Simulation summary

formula; symmetry; case; theory; remark; result
4-atom iridium cluster on the α-cristobalite SiO₂(101) surface functionalized with 4.9 NH₂ groups per nm²; -; unreacted on the surface; PBEsol; "the same calculation in r2SCAN+rVV10 missed its lab check; may include a change of the surface itself; rests on an intact structure that is metastable against reacting with the surface; the surface is metastable, as it has a lower form"; energy of the heaped or upright form less the flat-lying form 0.18 eV
the gas-phase dissociative ionization e⁻ + CoOBr2 → CoBr2⁺ + O + 2 e⁻; -; -; CCSD(T)//ωB97X-D3(BJ); "not checked against measurements; some of this molecule's thresholds have a large triples correction; a ground state's spin is unsure"; thermochemical reaction threshold ΔE(0 K) 12.28 eV
As substituting for Si at the coincidence interface of tetragonal MoSi2(110) with Ti-terminated TiN(111); -; substituting on the most compressed Si site, one solute atom per 0.71 nm², matched at 4:9 surface cells, rotated by 0.1°, TiN strained by 0.9% and 0.6%; r²SCAN; "not checked against measurements; an idealized interface, with no sites tried inside the TiN"; segregation energy relative to a substitutional site in bulk MoSi₂ (negative = favorable segregation) -0.36 eV
free pair of neutral carbon and cobalt atoms; -; head-on impact, CM-frame energies, lowest electronic state obtained; scalar-relativistic r2SCAN; not checked against measurements; "distance of closest approach r_0 at E = 1000 eV 0.338 Å; distance of closest approach r_0 at E = 3000 eV 0.2097 Å"
zinc-blende GaAs; -; Mg(Ga) center, charge -1, atom: Ga with 4 As at 2.42 to 2.47 Å, 4.0 Å from the defect; r2SCAN ΔSCF; "such values missed their lab check, which had only other elements; one k-point can split like atoms by about 0.3 eV"; "Ga 2p core-electron binding energy shift (ΔCEBE) relative to the pristine lattice -0.27 eV; initial-state component of the gallium 2p XPS chemical shift, referenced to the defect-free host -0.28 eV; final-state relaxation contribution to the Ga 2p BE shift from the perfect-lattice value 0.01 eV"
CCHCHCCHC* dissociation into CHCCHCHC* and C* on Ir(111); -; -; optB88-vdW//rev-vdW-DF2; the same calculation in rev-vdW-DF2 missed its lab check; E_a from the adsorbed reactant 1.27 eV
ZnF2(110); -; reaction Zn* + 2 F* + 2 HI(g) → Zn vacancy + ZnI2(g) + 2 HF(g) at a top Zn atom (originally bonded to 5 F), 1.65 nm² cell; rev-vdW-DF2//r2SCAN+rVV10; r2SCAN+rVV10 missed its lab check on which materials etch; ΔE_overall per atom removed 1.39 eV
cubic RuAl; Pm3̄m, No. 221; Bᵢ center, lowest-energy site, B coordinated by 2 Al and 4 Ru; r²SCAN; -; "shortest B-Al interatomic distance 1.97 Å; shortest B-Ru interatomic distance 2.05 Å; distance between the B atom and the closest Al site of the perfect lattice 1.49 Å"